## transition state in the aqueous cleavage of the Si-Si bond of SiH-Si at a corner of a ten-atom cage cut from silicon and capped with H, as on a (111) face (a cluster model of silicon) by HF with H3O⁺, 3 further explicit waters, etchant at 1 mol/L, its parts already together, direct path with no adduct; at this point: Si-F forms, Si-Si breaks and 3 H transfers
B3LYP-D4/C-PCM results
d(Si–Si) for the bond to the leaving group: 3.466 Å
magnitude of the unstable-mode frequency: 208 cm⁻¹
forming Si–F bond distance: 1.691 Å
attack angle relative to the bond to the leaving group: 174 degrees

## second transition state in the aqueous cleavage of the Si-Si bond of Si(OH)3-SiH2PH2 (a cluster model of phosphorus-doped silicon) by OH⁻, 3 further explicit waters, etchant at 1 mol/L, associative path; at this point: Si-Si breaks
B3LYP-D4/C-PCM results
d(Si–Si) for the bond to the leaving group: 2.931 Å
magnitude of the unstable-mode frequency: 140 cm⁻¹

## first transition state in the aqueous cleavage of the Si-Si bond of SiF3-SiH2OH (a cluster model of silicon) by HF2⁻, 3 further explicit waters, etchant at 1 mol/L, associative path; at this point: Si-F forms
B3LYP-D4/C-PCM results
d(Si–Si) for the bond to the leaving group: 2.345 Å
magnitude of the unstable-mode frequency: 135 cm⁻¹
forming Si–F bond distance: 2.259 Å
attack angle relative to the bond to the leaving group: 79 degrees

## second transition state in the aqueous cleavage of the Si-Si bond of Si(OH)2-Si on an edge of a ten-atom cage cut from silicon and capped with H, as on a (100) face (a cluster model of silicon) by acid hydrolysis with H3O⁺, 3 further explicit waters, etchant at 1 mol/L, direct path with no adduct; at this point: 2 H transfers
B3LYP-D4/C-PCM results
d(Si–Si) for the bond to the leaving group: 4.050 Å
magnitude of the unstable-mode frequency: 704 cm⁻¹

## intermediate in the aqueous cleavage of the Si-Si bond of Si(SiH3)F2-SiH3 (a cluster model of silicon) by OH⁻, 1 further explicit water, etchant at 1 mol/L, associative path; at this point: adduct
B3LYP-D4/C-PCM results
d(Si–Si) for the bond to the leaving group: 2.358 Å
Si–O distance to the incoming group: 1.690 Å
angle of the new bond relative to the bond to the leaving group: 119 degrees

## the second intermediate in the aqueous oxidation of the Si-Si bond of SiF3-SiH2OH (a cluster model of silicon) by H2O2, 3 further explicit waters, etchant at 1 mol/L, multistep oxidation; at this point: adduct
B3LYP-D4/C-PCM results
d(Si–Si) for the bond to the leaving group: 2.343 Å
Si–O distance to the incoming group: 1.839 Å
angle of the new bond relative to the bond to the leaving group: 96 degrees

## transition state 2 in the cleavage of the Si-Si bond of Si(SiH3)(OH)2-SiH3, a cluster model of Si, by H2O in aqueous solution, 1 further explicit water, in pure water, associative path; at this point: Si-Si breaks and H transfer
B3LYP-D4/C-PCM results
d(Si–Si) for the bond to the leaving group: 3.178 Å
magnitude of the unstable-mode frequency: 126 cm⁻¹

## second intermediate in the aqueous cleavage of the Si-Si bond of SiF3-SiH3 (a cluster model of silicon) by F⁻ with NH4⁺, 3 further explicit waters, etchant at 1 mol/L, its parts already together, associative path; at this point: adduct
B3LYP-D4/C-PCM results
d(Si–Si) for the bond to the leaving group: 2.379 Å
Si–O distance to the incoming group: 2.037 Å
angle of the new bond relative to the bond to the leaving group: 86 degrees

## the second transition state in the aqueous cleavage of the Si-Si bond of Si(SiH3)(OH)2-SiH3 (a cluster model of silicon) by HF, 2 further explicit waters, etchant at 1 mol/L, associative path; at this point: Si-Si breaks and 2 H transfers
B3LYP-D4/C-PCM results
d(Si–Si) for the bond to the leaving group: 3.471 Å
magnitude of the unstable-mode frequency: 55 cm⁻¹

## fourth transition state in the aqueous cleavage of the Si-Si bond of SiH3-SiH3 (a cluster model of silicon) by F⁻, 4 further explicit waters, etchant at 1 mol/L, associative path; at this point: H transfer
B3LYP-D4/C-PCM results
d(Si–Si) for the bond to the leaving group: 4.304 Å
magnitude of the unstable-mode frequency: 926 cm⁻¹

## the first transition state in the aqueous cleavage of the Si-Si bond of Si(OH)3-Si(SiH3)(GeH3)2 (a cluster model of SiGe) by OH⁻, 3 further explicit waters, etchant at 1 mol/L, associative path; at this point: Si-O forms and H transfer
B3LYP-D4/C-PCM results
d(Si–Si) for the bond to the leaving group: 2.341 Å
magnitude of the unstable-mode frequency: 186 cm⁻¹
forming Si–O bond distance: 2.358 Å
attack angle relative to the bond to the leaving group: 83 degrees